compound  symmetry  case  theory  result
(1 0 0) Co21Ge2B6 surface  #225  terminated by a half layer of Ge, with B beneath  DFT-r2SCAN  surface energy σ 2.3 J m-2
skippenite (Bi2TeSe2)  #166  V_Te, in the growth that favours it most  r2SCAN+rVV10 with HSE06 band edges  defect formation energy of the +2 charge state for E_F at the valence band edge -0.11 eV; defect formation energy of the +1 charge state for E_F at the valence band edge 0.74 eV; defect formation energy of the 0 charge state for E_F at the valence band edge 1.41 eV
hexagonal La2O3  P-3m1  Y on La's site next to Y on La's site  DFT-r2SCAN  (+/0) CTL above the VBM -0.06 eV; (0/−) CTL above the VBM 4.36 eV
(1 1 1) half-Heusler TiRhSb surface  -  Ti-terminated, with Rh beneath, from the bulk band edges  DFT-HSE06  ionization energy 4.2 eV
(10-10) MAX-phase Ti2AlN surface  -  terminated by a half layer of N, with Ti2Al beneath  DFT-r2SCAN  surface energy σ 2.4 J m-2
(1 3 2) MgCd4S5 surface  #82  MgCd4S5-terminated, with MgCd4S5 beneath, from the bulk band edges  r2SCAN+rVV10  electron affinity (EA) 4.4 eV
Sr2LaGaO5  #69  N_O, site 16m at 0 0.15 0.15  DFT-HSE06  (3+/2+) CTL above the VBM 0.77 eV; (3+/2+) CTL below the CBM 4.22 eV
(1 0 0) Zr2Ti2N3 surface  #12  Zr-terminated, with Ti beneath  DFT-r2SCAN  work function φ 4.5 eV
MgGeN2  #8  H_i, in the growth that favours it most  r2SCAN with HSE06 band edges  defect formation energy of the +1 charge state for E_F at the valence band edge -0.43 eV; defect formation energy of the -1 charge state for E_F at the valence band edge 4.36 eV
(1 1 0) MgFeCrO4 surface  #74  terminated by a half layer of Mg, with 2 O beneath, from the bulk band edges  DFT-HSE06  electron affinity (EA) 3.0 eV
(0 1 0) Sr2GdO4 surface  #55  O-terminated, with Gd beneath  DFT-r2SCAN  work function φ 5.0 eV
Cu2ZnSiTe2S2  C2  Cu vacancy, in the growth that favours it most  r2SCAN with HSE06 band edges  defect formation enthalpy with the Fermi energy at midgap -0.04 eV